First-principles data

With r2SCAN+rVV10 shifted to the HSE06 gap, we obtain for Cs2Rb3AgCl6 (C2/m) a refractive index at long wavelengths of 1.60, an electronic permittivity of 2.56, a refractive index at 589 nm of 1.62, a birefringence at long wavelengths of 0.023, a birefringence at 589 nm of 0.024 and a Abbe number of 46.
With r2SCAN + SOC, we obtain for C5H5O3N (P-1) a valence spin splitting of 0.00 meV, a valence spin splitting coefficient α of 0.00 eV Å, a conduction spin splitting of 0.00 meV and a conduction spin splitting coefficient α of 0.00 eV Å.
With DFT (r2SCAN), we obtain for CaFeOSe (Cmc21) a bulk over shear modulus of 2.08, a longitudinal sound speed of 5.02 km/s, a transverse sound speed of 2.72 km/s, a mean sound speed of 3.03 km/s, a Debye temperature of 340 K and a minimum lattice thermal conductivity of 0.82 W/(m K).
Calculations on hexagonal Zr6NiPb2 (P-62m) with DFT (r2SCAN) yield a field gradient Vzz (Ni) of 8.05 ×10²¹ V/m², a field gradient's asymmetry (Ni) of 0.00, a quadrupole coupling size (Ni) of 31.5 MHz, a highest NQR line (Ni) of 15.8 MHz, a field gradient Vzz (Pb) of 28.6 ×10²¹ V/m² and a field gradient's asymmetry (Pb) of 0.00.
Calculations on monoclinic C8H10Mn3N8O10 (P21/c) with r2SCAN+rVV10 yield a nearest neighbours (O–H) of 0.98 Å, a nearest neighbours (N–H) of 1.02 Å, a nearest neighbours (C–O) of 1.25 Å, a nearest neighbours (N–N) of 1.32 Å, a nearest neighbours (C–N) of 1.35 Å and a nearest neighbours (Mn–O) of 2.10 Å.
With hybrid DFT (HSE06), we obtain for monoclinic WNi4P16 (C2/c) a theoretical band gap of 0.00 eV.
Calculations on monoclinic Rb2Cu3PaCl12 (C2/m) with r2SCAN+U+rVV10 yield a theoretical band gap with spin-orbit coupling of 0.00 eV.
With DFT (r2SCAN), we obtain for hexagonal La2Pd2SnP (P-6m2) an interband ε2 (3 eV) of 10 and an interband ε2 (5 eV) of 8.0.
With DFT (r2SCAN), we obtain for K2RuO3 (P63/m) a mean Bader basin volume (K) of 21.3 Å³, a mean Bader basin volume (Ru) of 23.9 Å³ and a mean Bader basin volume (O) of 20.1 Å³.
With r2SCAN+rVV10, we obtain for tetragonal Sr8Bi5S (I-4) a volume of 35.4 Å³/atom.
With DFT (r2SCAN), we obtain for BaRhZnGa2 (P4/mmm) a nearest neighbours (Rh–Ga) of 2.40 Å, a nearest neighbours (Rh–Zn) of 2.46 Å and a nearest neighbours (Ba–Zn) of 3.39 Å.
With DFT (r2SCAN), we obtain for orthorhombic Hf3SiC (Cmcm) a unscreened plasma energy of free electrons of 4.08 eV, a least unscreened plasma energy over polarisations of 3.25 eV, a lowest plasmon of 19.19 eV, a sunlight absorbed by an opaque piece of 50 %, a daylight through a 10 nm film of 31 % and a width of hyperbolic range of 0.00 eV.
With r2SCAN+rVV10, we obtain for cubic Sr6Si2ON (Fm-3m) a colour CIELAB (L*) of 60, a colour CIELAB (a*) of -3, a colour CIELAB (b*) of -5 and a colour CIELAB (C*) of 5.
Calculations on RhGaAl4 (I41/amd) with DFT (r2SCAN) yield an energy of formation of -0.45 eV/atom.
Calculations on orthorhombic Ba2GeO4 (Pna21) with DFT (r2SCAN) yield an electrons per atom (filled shells, Ba 5p) of 5.9, a band centre from the valence band top (filled shells, Ba 5p) of -10.32 eV, an electrons per atom (filled shells, Ge 4s) of 0.5, a band centre from the valence band top (filled shells, Ge 4s) of -5.66 eV, an electrons per atom (filled shells, Ge 4p) of 1.0 and a band centre from the valence band top (filled shells, Ge 4p) of -2.92 eV.
Calculations on hexagonal La5ZnSn3 (P63/mcm) with DFT (r2SCAN) yield a site moments (Zn) of 0.07 μB and a site moments (Sn) of -0.06 μB.